First-principles data

Crystal  Symmetry  System  Functional  Result
In2Ga2AsSb3  Cm  -  PBEsol  a 14.55 Å; unit-cell edge length b 4.386 Å; cell length c 7.604 Å; ρ 5.620 g/cm^3; mean NN distance 2.598 Å; lattice parameter β (conventional cell) 99.86 °
Co3PtGeSi3  R3  +1.2% biaxial strain parallel to (0001)  PBE  a 6.540 Å; cell length c 8.012 Å; ρ 8.875 g/cm^3; mean NN distance 2.377 Å; minimum distance from Co to its nearest neighbors 2.357 Å; longest Co bond length in the first coordination shell 2.880 Å